Simulation summary

Crystal	Case	Theory	Remark	Result
Ru(0001), with a quarter layer of O in hcp hollows (2×2)	C atom (bonded to H and 2 C; one of 4 alike) of intact adsorbed benzotriazole, coverage 0.99 per nm²	r2SCAN on r2SCAN+rVV10 geometries	-	ground-state partial charge on C from Bader analysis 0.07 e; final-state Bader charge of C, including the core-hole charge -1.25 e; Bader electrons gained by the adsorbate upon core-hole creation (overestimates the charge transfer) 0.85; peak-to-peak variation of the initial-state carbon 1s shift among like atoms 0.28 eV
clean (100)-oriented TiN surface	C atom (bonded to 3 H and C; one of 2 alike) of intact adsorbed AlMe2(OiPr), at a coverage of 0.86/nm²	r2SCAN on r2SCAN+rVV10 geometries	the hole is probably overscreened in this small cell	final-state Bader charge of C, including the core-hole charge -1.14 e; Bader electrons gained by the adsorbate upon core-hole creation (overestimates the charge transfer) 0.49
HfO2(-111) (monoclinic, hydroxylated, 2.3 terminal OH nm⁻² + 2.3 bridging OH nm⁻²)	C atom (bonded to 4 F) of intact adsorbed CF4, at a coverage of 0.76/nm²	r2SCAN on r2SCAN+rVV10 geometries	less sure, as electrons probably drifted into a level that the hole pulls down	final-state Bader charge of C, including the core-hole charge 1.55 e; Bader electrons gained by the adsorbate upon core-hole creation (overestimates the charge transfer) 0.09
adsorbate-free Mo (110) facet	C atom (in C2H5Zn; bonded to 2 H, C and Zn) of the adsorbed product of the step ZnEt2 → ZnEt* + Et*, at a coverage of 0.89/nm²	r2SCAN on r2SCAN+rVV10 geometries	the product may have lower forms; a charge-transfer final state, so the main line may lie higher	final-state Bader charge of C, including the core-hole charge -1.13 e; Bader electrons gained by the adsorbate upon core-hole creation (overestimates the charge transfer) 0.70
am-SiO2 with a surface concentration of 4.1 Si-CH3 moieties per nm²	C atom (in a molecule with no bond to the surface; bonded to H, 2 C and Hf; one of 8 alike) of intact adsorbed Hf(MeCp)2Me(OMe), at a coverage of 0.69/nm²	r2SCAN on r2SCAN+rVV10 geometries	one small patch, and a learned potential made the glass	ground-state partial charge on C from Bader analysis -0.12 e; final-state Bader charge of C, including the core-hole charge -1.27 e; Bader electrons gained by the adsorbate upon core-hole creation (overestimates the charge transfer) 0.04; peak-to-peak variation of the initial-state carbon 1s shift among like atoms 0.23 eV
adsorbate-free Al (111) facet	C atom (in C2H5Zn; bonded to 3 H and C) of reacted ZnEt2 (split into C2H5Zn (on Al) and C2H5 (on Al)), at a coverage of 0.91/nm²	r2SCAN on r2SCAN+rVV10 geometries	other products may be lower; a charge-transfer final state, so the main line may lie higher	final-state Bader charge of C, including the core-hole charge -1.09 e; Bader electrons gained by the adsorbate upon core-hole creation (overestimates the charge transfer) 0.62
AlN(10-10) with 1 ML of NH2 on Al and 1 ML of H on N (1 ML = one per top-layer atom of that element)	C atom (in CH3AlCl; bonded to 3 H and Al) of the adsorbed product of the step N-H* + AlMe2Cl → N-AlMeCl* + CH4, at a coverage of 1.08/nm²	r2SCAN on r2SCAN+rVV10 geometries	the product may have lower forms	ground-state partial charge on C from Bader analysis -0.68 e; final-state Bader charge of C, including the core-hole charge -1.35 e; Bader electrons gained by the adsorbate upon core-hole creation (overestimates the charge transfer) 0.15
gaseous bis(cyclopentadienyl)dimethylhafnium (HfCp2Me2)	C atom (bonded to 3 H and Hf; one of 2 alike), isolated-molecule calculation	r2SCAN on r2SCAN+rVV10 geometries	-	ground-state partial charge on C from Bader analysis -0.43 e; final-state Bader charge of C, including the core-hole charge -1.20 e
amorphous Al2O3 with a surface OH density of 7.2 nm⁻²	C atom (bonded to 3 H and Ga; one of 3 alike) of intact adsorbed GaMe3, at a coverage of 0.90/nm²	r2SCAN on r2SCAN+rVV10 geometries	one small patch, and a learned potential made the glass; the surface is metastable, as it has a lower form; a bond of the surface opens	ground-state partial charge on C from Bader analysis -0.41 e; final-state Bader charge of C, including the core-hole charge -1.21 e; Bader electrons gained by the adsorbate upon core-hole creation (overestimates the charge transfer) 0.09; peak-to-peak variation of the initial-state carbon 1s shift among like atoms 0.29 eV
bare RuAl(110)	C atom (bonded to H and 2 C, and to Ru of the surface; one of 3 alike) of intact adsorbed pyridine, coverage 1.00 per nm²	r2SCAN on r2SCAN+rVV10 geometries	-	ground-state partial charge on C from Bader analysis -0.06 e; final-state Bader charge of C, including the core-hole charge -1.19 e; Bader electrons gained by the adsorbate upon core-hole creation (overestimates the charge transfer) 0.88; peak-to-peak variation of the initial-state carbon 1s shift among like atoms 0.33 eV
gaseous (cyclopentadienyl)tris(dimethylamido)titanium (TiCp(NMe2)3)	C atom (bonded to 3 H and N; one of 6 alike), isolated-molecule calculation	r2SCAN on r2SCAN+rVV10 geometries	-	ground-state partial charge on C from Bader analysis 0.38 e; final-state Bader charge of C, including the core-hole charge -0.76 e; peak-to-peak variation of the initial-state carbon 1s shift among like atoms 0.17 eV
clean (10-10)-oriented GaN surface	C atom (in C2H5O; bonded to 2 H, O and C) of reacted EtOH (split into C2H5O (on Ga) and H (on N)), at a coverage of 1.01/nm²	r2SCAN on r2SCAN+rVV10 geometries	other products may be lower	ground-state partial charge on C from Bader analysis 0.58 e; final-state Bader charge of C, including the core-hole charge -0.54 e; Bader electrons gained by the adsorbate upon core-hole creation (overestimates the charge transfer) 0.18
clean CoSi2(111) surface with Si–Co–Si trilayer termination	C atom (bonded to H and 2 C, and to Si and Co of the surface; one of 6 alike) of intact adsorbed benzene, at a coverage of 0.91/nm²	r2SCAN on r2SCAN+rVV10 geometries	-	ground-state partial charge on C from Bader analysis -0.39 e; final-state Bader charge of C, including the core-hole charge -1.22 e; Bader electrons gained by the adsorbate upon core-hole creation (overestimates the charge transfer) 0.87
Si(100)-(2×1) with one OH and one H coadsorbed on each dimer in a non-alternating arrangement along the row	C atom (bonded to 3 H and Al; one of 2 alike) of intact adsorbed AlMe2(OiPr), at a coverage of 0.85/nm²	r2SCAN on r2SCAN+rVV10 geometries	-	ground-state partial charge on C from Bader analysis -0.67 e; final-state Bader charge of C, including the core-hole charge -1.36 e; Bader electrons gained by the adsorbate upon core-hole creation (overestimates the charge transfer) 0.09; peak-to-peak variation of the initial-state carbon 1s shift among like atoms 0.12 eV
adsorbate-free W (110) facet	C atom (in CO; bonded to O, and to 3 W of the surface) of the adsorbed product of the step Mo(CO)6 → Mo(CO)5* + CO*, at a coverage of 0.88/nm²	r2SCAN on r2SCAN+rVV10 geometries	the product may have lower forms	ground-state partial charge on C from Bader analysis 0.02 e; final-state Bader charge of C, including the core-hole charge -0.57 e; Bader electrons gained by the adsorbate upon core-hole creation (overestimates the charge transfer) 1.10
clean NiSi(010) (Pnma setting, b the shortest axis)	C atom (in C2H5; bonded to 2 H and C, and to Si of the surface) of reacted AlEt3 (split into C4H10Al (on Ni) and C2H5 (on Si)), at a coverage of 0.89/nm²	r2SCAN on r2SCAN+rVV10 geometries	the thin slab distorts; the surface is metastable, as it has a lower form; other products may be lower	ground-state partial charge on C from Bader analysis -0.61 e; final-state Bader charge of C, including the core-hole charge -1.37 e; Bader electrons gained by the adsorbate upon core-hole creation (overestimates the charge transfer) 0.48